Simulation summary

[TASK] ruthenium diboride (RuB2), film with its surfaces parallel to the (100) planes, about 10 Å thick, with iridium in place of the outermost ruthenium: electronic density of states near the Fermi level (within about 0.2 eV) = 0.225 states/eV per atom